compound	space group	case	method	result
MgMoN2	R-3m	-	SevenNet-0 (machine-learned potential)	polycrystalline shear modulus in the Voigt-Reuss-Hill approximation 92.16 GPa; VRH Young's modulus 252.2 GPa; elastic constant C11 401.8 GPa; elastic constant C12 243.1 GPa; elastic constant C13 267.1 GPa; elastic constant C33 568.0 GPa
SrAg4Sn	F-43m	-	r2SCAN	frequency of the lowest Γ-point optical mode (negative values denote imaginary frequencies) 44.29 cm-1
NpPt	Cmcm	+3% biaxial strain in the (001) plane, other dimensions held	PBEsol	frequency of the lowest Γ-point optical mode (negative values denote imaginary frequencies) 43.60 cm-1
Mo2NbGe2	P4/mbm	-	SevenNet-l3i5 (machine-learned potential)	average volume per atom 16 Å³ per atom